Zn4Al, (10-11) film, about 10 Å thick ({733} on the underlying cubic axes) | BEEF-vdW (remark: doubtful) | density of electronic states g(E) within roughly 0.2 eV on either side of the Fermi level 0.303 states/eV per atom
Mg₃La₃Pd₂In (space group P-62m) | MS-B86bl | density of electronic states g(E) within roughly 0.2 eV on either side of the Fermi level 0.633 states/eV per atom
Ti₄SiBi₂, thin (101)-oriented layer, about 9 Å thick (on the ordered crystal's own axes), with Sc for the outermost Ti | DFT-PBEsol | density of electronic states g(E) within roughly 0.2 eV on either side of the Fermi level 1.141 states/eV per atom | spin polarization near E_F -4.59 % | largest atomic spin magnetic moment 0.424 Bohr magnetons
Mg₃In₂Ga, thin (010)-oriented layer, about 14 Å thick ({110} on the underlying tetragonal axes) | DFT (r2SCAN) (remark: doubtful) | density of electronic states g(E) within roughly 0.2 eV on either side of the Fermi level 0.382 states/eV per atom